With DFT (r2SCAN), we obtain for the (11-20) surface of Cl6InNiRb in P312 (6.3 Å film) an electron affinity of 5.1 eV.
With hybrid DFT (HSE06), we obtain for the (010) surface of CdGaNO in Pca21 (13.8 Å film) an electron affinity of 3.6 eV.